Simulation summary

Task: estimate the HSEsol result for rhombohedral W7Co6 [R-3m] (-1.2% (10-10) biaxial strain).
Answer: average DOS within approximately ±0.4 eV of the Fermi level 0.497 states/eV per atom

Task: estimate the hybrid DFT (HSE06) result for tetragonal ordered Sr0.5Ca0.5Se2 [P4/mmm].
Answer: average DOS within approximately ±0.4 eV of the Fermi level 0.285 states/eV per atom

Q: What does DFT (r2SCAN) give for tetragonal RhIn3 [P4_2/mnm]?
A: The average DOS within approximately ±0.4 eV of the Fermi level is 0.308 states/eV per atom.

Q: What does HSEsol give for orthorhombic Ru6Sn5P [Immm]?
A: The average DOS within approximately ±0.4 eV of the Fermi level is 0.358 states/eV per atom.

Task: estimate the DFT (PBEsol) result for monoclinic ordered Ta0.25Nb0.75N [P2_1/m] (at a pressure of 3 GPa).
Answer: average DOS within approximately ±0.4 eV of the Fermi level 0.385 states/eV per atom

Q: What does rSCAN give for tetragonal PbTa7O9 [P4/mmm]?
A: The average DOS within approximately ±0.4 eV of the Fermi level is 0.208 states/eV per atom.

Q: What does DFT (PBEsol) give for rhombohedral ordered Mo1.5W1.5Sn [R-3]?
A: The average DOS within approximately ±0.4 eV of the Fermi level is 0.545 states/eV per atom, the VRH shear modulus G is 115.1 GPa, the E_VRH is 298.8 GPa, the elastic tensor component C11 is 393.6 GPa, the elastic tensor component C12 is 164.8 GPa and the elastic tensor component C13 is 183.7 GPa.

Task: estimate the DFT (r2SCAN) result for tetragonal Fe2Ru9Cu [P4/mmm] (+0.75% (001) biaxial strain) (remark: doubtful).
Answer: average DOS within approximately ±0.4 eV of the Fermi level 1.006 states/eV per atom, near-E_F spin polarization -5.74 %, largest single-site spin moment (m_max) 2.712 Bohr magnetons, E(ε) − E(0) 1.541 meV per atom and mean biaxial stress (tension positive) 2.654 GPa